{"compound": "wurtzite aluminum nitride", "system": "Li–Sc defect pair (Li_{Al}–Sc_{Al}), charge +1, spin 3/2, about Cs symmetry, nucleus: Al with 4 N at 1.87 to 1.89 Å, 5.1 Å from the atom with the most spin, mean of 2 alike", "method": "DD-PBE0 on HSE06 geometries", "remark": "the isotropic part lacks core polarization", "a_iso(²⁷Al) [MHz]": -9.10, "b(²⁷Al) = (A∥ − A_iso)/2 [MHz]": 0.34}
{"compound": "theta-alumina", "space_group": "C2/m, no. 12", "system": "N–Si defect pair (N_{O}–Si_{Al}), charge +1, spin 1/2, on the Al site with 4 O at a mean 1.77 Å and the O site with 3 Al at a mean 1.79 Å, about C1 symmetry, nucleus: Al with 3 O at 1.74 to 1.78 Å and 1 N at 1.86 Å, 1.86 Å from the atom with the most spin", "method": "r2SCAN on HSE06 geometries", "remark": "the isotropic part lacks core polarization", "a_iso(²⁷Al) [MHz]": -31.1, "b(²⁷Al) = (A∥ − A_iso)/2 [MHz]": -0.42}